Computed values

SnPbGe2Si2 [P-1] by r2SCAN → highest Γ-point phonon frequency of the simulation cell 417.2 cm^-1, mixing enthalpy with respect to C2/m SnGeSi and C2/m PbGeSi 5.987 meV per atom
MgBeZn4Se2Te4 [Cm, No. 8] by r2SCAN → highest Γ-point phonon frequency of the simulation cell 414.5 cm^-1, mixing enthalpy with respect to Imm2 BeZn2SeTe2 and Imm2 MgZn2SeTe2 3.547 meV per atom
CsKAg2ZrS4 [P2, No. 3] by MACE-MPA-0 (machine-learned potential) → highest Γ-point phonon frequency of the simulation cell 347.4 cm^-1
CsNaTe [P4/nmm, No. 129] by PBEsol → highest Γ-point phonon frequency of the simulation cell 179.0 cm^-1
RbFeSe2 [C2/c, No. 15], +1.6% biaxial strain in the (010) plane by MACE-MPA-0 (machine-learned potential) → highest Γ-point phonon frequency of the simulation cell 254.7 cm^-1, strain energy Es 1.266 meV per atom, average in-plane stress (tensile positive) 0.430 GPa
MgMn2O3 [Immm] by r2SCAN (remark: not the ground state) → highest Γ-point phonon frequency of the simulation cell 580.9 cm^-1, maximum atom-resolved spin moment 4.393 Bohr magnetons
AuAlSe2 [I-42d, No. 122] by r2SCAN → highest Γ-point phonon frequency of the simulation cell 349.6 cm^-1
SrLaF5 [C2/c, No. 15] by SevenNet-l3i5 (machine-learned potential) → highest Γ-point phonon frequency of the simulation cell 408.1 cm^-1
CsCuTe [P21/m] by LDA → highest Γ-point phonon frequency of the simulation cell 300.0 cm^-1
Cu2HgSiSe3S [Cm, No. 8] by GAM → highest Γ-point phonon frequency of the simulation cell 460.5 cm^-1, mixing enthalpy with respect to I-42m Cu2HgSiS4 and I-42m Cu2HgSiSe4 2.305 meV per atom
HfCl2IBr [Pc, No. 7] by HSE06+D3 → highest Γ-point phonon frequency of the simulation cell 296.8 cm^-1, mixing enthalpy with respect to P2/c HfCl2Br2 and P2/c HfCl2I2 2.118 meV per atom
KRb3Br3ClF4 [Amm2, No. 38] by r2SCAN → highest Γ-point phonon frequency of the simulation cell 352.0 cm^-1, mixing enthalpy with respect to Amm2 KRb3Cl4F4 and Amm2 KRb3Br4F4 -0.502 meV per atom